Simulation summary

formula & space group & case & theory & remark & result \\
\hline
monoclinic Cd$_{3}$Hg$_{2}$Se$_{2}$Te$_{3}$ & Cm & In$_{Cd}$ (next to 4 Te), substituted fraction x = 1/9 & HSE & - & computed E$_{LUMO}$ − E$_{HOMO}$ 0.000 eV \\
orthorhombic ZnSnAsSb & I2$_{1}$2$_{1}$2$_{1}$ & - & N12 & - & computed E$_{LUMO}$ − E$_{HOMO}$ 0.000 eV \\
RuI$_{3}$ & - & free-standing 2D crystal & HSE12 & - & computed E$_{LUMO}$ − E$_{HOMO}$ 1.543 eV; largest on-site spin moment 0.887 μ_B \\
rhombohedral Cd$_{5}$Zn$_{3}$Se$_{6}$Te$_{2}$ & R3m & - & vdW-DF3-opt2 & - & computed E$_{LUMO}$ − E$_{HOMO}$ 0.000 eV \\
FeGa3 & P42/mnm & Br substituting for Ga (3-fold site), 1 in 24 & r²SCAN+rVV10 & doubtful & computed E$_{LUMO}$ − E$_{HOMO}$ 0.000 eV \\
monoclinic Sn$_{3}$GeSe$_{4}$ & Pm & Al$_{Ge}$, substituted fraction x = 1/4 & rVV10 & - & computed E$_{LUMO}$ − E$_{HOMO}$ 0.000 eV \\
YScN2 & P2/m & P substituting for N (site 2 of 4), 1 in 12 & WC & - & computed E$_{LUMO}$ − E$_{HOMO}$ 0.000 eV \\
monoclinic CdHg$_{5}$Te$_{6}$ & Pm & neutral V$_{Te}$ (site 2 of 6), 24-atom host supercell & GGA-PBEsol & - & computed E$_{LUMO}$ − E$_{HOMO}$ 0.043 eV \\
Ba2GeAs2 & P21/c & Sb substituting for Ge, 1 in 8 & GGA-PBEsol & - & computed E$_{LUMO}$ − E$_{HOMO}$ 0.000 eV \\
orthorhombic CuSiO$_{3}$ & Pmma & vanadium incorporated on the Si sublattice, substituted fraction x = 1/8 & HSE & not the ground state & computed E$_{LUMO}$ − E$_{HOMO}$ 2.471 eV; net spin magnetic moment per cell 9 μ_B; largest on-site spin moment 0.799 μ_B \\
orthorhombic CsBr$_{3}$ & Pnma & Se$_{Br}$ (4-fold site), substituted fraction x = 1/24 & DFT-LDA & - & computed E$_{LUMO}$ − E$_{HOMO}$ 0.393 eV \\
rhombohedral InBiTe$_{2}$ & R3m & Tl$_{In}$, substituted fraction x = 1/7 & DFT-LDA & - & computed E$_{LUMO}$ − E$_{HOMO}$ 0.000 eV \\